We ran rVV10 on a sheet of Mo2SeTe3 [Pm] (number of layers: 2) and found that its density of states within about 0.2 eV of the Fermi energy is 0.296 states/eV per atom. We ran GGA-PBEsol on the (110) surface of MgVCo2 [P4/mmm] (4.0 Å film) and found that its density of states within about 0.2 eV of the Fermi energy is 1.039 states/eV per atom and its maximum spin magnetic moment on a single atom is 0.000 μ_B. We ran r²SCAN on the (010) facet of BaPtBi3 [Pmn2_1] (19.6 Å thick) and found that its density of states within about 0.2 eV of the Fermi energy is 0.426 states/eV per atom. When the (0001) facet of Pt2AuTe3 [P-3m1] (15.3 Å thick) is calculated with r2SCAN+SOC, the density of states within about 0.2 eV of the Fermi energy is 0.322 states/eV per atom. We ran EV93 on the (110) facet of IrRh4 [I4/m] (12.7 Å thick) and found that its density of states within about 0.2 eV of the Fermi energy is 1.463 states/eV per atom. We ran HISS on Mo3Cr4 [I4/mmm] and found that its density of states within about 0.2 eV of the Fermi energy is 0.433 states/eV per atom. We ran LDA on the (110) facet of HfMoSi4 [P4/mmm] (9.1 Å thick) and found that its density of states within about 0.2 eV of the Fermi energy is 0.563 states/eV per atom. When the (10-10) facet of NiAs-type niobium monosulfide (14.1 Å thick) is calculated with HSE12s, the density of states within about 0.2 eV of the Fermi energy is 0.503 states/eV per atom. We ran r²SCAN on CaY2Au3 [P4/mmm] and found that its density of states within about 0.2 eV of the Fermi energy is 0.640 states/eV per atom. When the (10-10) facet of Pd6SnTe2 [P-62m] (6.4 Å thick) is calculated with LDA, the density of states within about 0.2 eV of the Fermi energy is 0.531 states/eV per atom. We ran PBEsol+SOC on the (001) facet of LiUN2 [I4_1/amd] (16.5 Å thick) (remark: doubtful) and found that its density of states within about 0.2 eV of the Fermi energy is 1.214 states/eV per atom, its maximum spin magnetic moment on a single atom is 0.662 μ_B and its largest single-atom μ_orb (magnitude) is 0.703 μ_B. We ran LDA on the (100) surface of VGa3 [I4/mmm] (7.4 Å film) and found that its density of states within about 0.2 eV of the Fermi energy is 0.767 states/eV per atom. We ran N12 on a (100) film of Y2RhSi2 (about 13 Å thick, orientation given in the ordered crystal's axes, with scandium in place of the outermost yttrium) and found that its density of states within about 0.2 eV of the Fermi energy is 0.687 states/eV per atom. We ran HSE06 on a (100) film of LaRhPdP2 (about 8 Å thick, orientation given in the ordered crystal's axes, with yttrium in place of the outermost lanthanum) and found that its density of states within about 0.2 eV of the Fermi energy is 0.450 states/eV per atom. We ran GGA-PBEsol on the (0001) surface of Sc4IrNi2 [R-3m] (21.5 Å film) and found that its density of states within about 0.2 eV of the Fermi energy is 0.529 states/eV per atom. When MnAu4Ag [P4/mmm] is calculated with GGA-PBEsol (remark: not the ground state), the density of states within about 0.2 eV of the Fermi energy is 0.382 states/eV per atom, the spin polarization near the Fermi level is -22.38 %, the elastic tensor component C11 is 139.6 GPa, the elastic tensor component C12 is 144.5 GPa, the elastic tensor component C13 is 149.1 GPa and the elastic tensor component C33 is 174.8 GPa. We ran v2-sregTM on HfZr2Ga2 [P4/mbm] and found that its density of states within about 0.2 eV of the Fermi energy is 1.132 states/eV per atom. We ran OFR2 on MgLaPdAg [R3m] and found that its density of states within about 0.2 eV of the Fermi energy is 0.559 states/eV per atom and its ⟨vF⟩ is 5.117 10⁵ m/s. When Ti2Ru3Ga [P4/mmm] is calculated with r2SCAN+SOC, the density of states within about 0.2 eV of the Fermi energy is 0.381 states/eV per atom. When the (001) facet of AuZn5 [P2_1/m] (11.3 Å thick) is calculated with r2SCAN+SOC (remark: doubtful), the density of states within about 0.2 eV of the Fermi energy is 0.263 states/eV per atom. When the (101) facet of TaPd5Al4 [P4/mmm] (11.6 Å thick) is calculated with r²SCAN, the density of states within about 0.2 eV of the Fermi energy is 0.512 states/eV per atom. We ran HSE12+SOC on Rh3Al4 [R-3m] and found that its density of states within about 0.2 eV of the Fermi energy is 0.377 states/eV per atom. We ran r2SCAN+SOC on the (001) facet of NbMo2 [I4/mmm] (9.5 Å thick) and found that its density of states within about 0.2 eV of the Fermi energy is 1.525 states/eV per atom. When the (110) surface of BaMg3 [Fm-3m] (11.0 Å film) is calculated with r2SCAN+SOC, the density of states within about 0.2 eV of the Fermi energy is 0.769 states/eV per atom. We ran LDA on the (0001) facet of IrAl3 [P6_3/mmc] (11.6 Å thick) and found that its density of states within about 0.2 eV of the Fermi energy is 0.508 states/eV per atom. We ran r²SCAN on the (11-20) facet of W2RuIr4Cu [P3m1] (6.8 Å thick) and found that its density of states within about 0.2 eV of the Fermi energy is 0.975 states/eV per atom. We ran GGA-PBEsol on PtPdNi2 [R-3m] and found that its density of states within about 0.2 eV of the Fermi energy is 1.515 states/eV per atom, its ⟨vF⟩ is 2.938 10⁵ m/s, its spin polarization near the Fermi level is -71.04 %, its arithmetic mean of the Voigt and Reuss shear moduli is 96.06 GPa, its isotropic Young's modulus in the Voigt–Reuss–Hill (VRH) scheme is 253.0 GPa and its elastic tensor component C11 is 376.8 GPa. When the (001) surface of Al [Fm-3m] (10.0 Å film) is calculated with rSCAN, the density of states within about 0.2 eV of the Fermi energy is 0.404 states/eV per atom. We ran r²SCAN on the (100) surface of La4InTe3 [I4/mmm] (6.4 Å film) and found that its density of states within about 0.2 eV of the Fermi energy is 0.529 states/eV per atom. We ran r2SCAN+D3(BJ)+SOC on the (110) facet of Cu3BiSe4 [Pmn2_1] (10.4 Å thick) and found that its density of states within about 0.2 eV of the Fermi energy is 0.678 states/eV per atom. We ran HSE06 on VNiGa [P6_3/mmc] and found that its density of states within about 0.2 eV of the Fermi energy is 0.648 states/eV per atom. When a (100) film of ScAgGa (thickness ≈ 9 Å, indexed as {11-20} in the underlying hexagonal cell, Mg substituted for the outermost Ag) is calculated with HSE06, the density of states within about 0.2 eV of the Fermi energy is 0.554 states/eV per atom.